Simulation summary

formula; space group; system; theory; remark; result
CuMn₂As₂O₈; P-1, No. 2; neutral V(O) (site 2 of 4), calculated in a cell of 26 atoms; vdW-DF2; -; "total spin magnetic moment of the cell 18 μ_B; largest local magnetic moment (spin contribution) 4.368 μ_B"
Zn₃WZr₄; P4/mmm, No. 123; -; r²SCAN; -; volume 19 Å³ per atom
La₆Ge₃I₅; P-1, No. 2; neutral V(La) (next to 4 Ge and 2 I), calculated in a cell of 28 atoms; r²SCAN; -; "avg. 1NN radial relaxation around the defect (+ outward, − inward) 0.122 Å; maximum host-atom displacement 0.223 Å"
titanium monosulphide; P6₃/mmc, No. 194; (11-20) facet, 11.2 Å thick film; HSE06; -; electronic density of states near the Fermi level (within about 0.2 eV) 0.427 states/eV per atom
Al₆Sc₂Y; P6/mmm, No. 191; (10-10) facet, 13.4 Å thick film; LDA; -; work function φ 4.5 eV
Y₆As₅S; C2/m, No. 12; neutral V(Y) (site 2 of 2), 36-site supercell, all Δμ = 0 relative to the elemental phases; HSE06; doubtful: it includes the strain energy of another functional's geometry; ΔE_f 4.9 eV
alpha-titanium; -; Sr(Ti), 3.12% Sr doping; optPBE-vdW; -; electronic density of states near the Fermi level (within about 0.4 eV) 1.346 states/eV per atom
AlZn₈Mg₃; R3m, No. 160; -; MS-B86bl; -; electronic density of states near the Fermi level (within about 0.4 eV) 0.291 states/eV per atom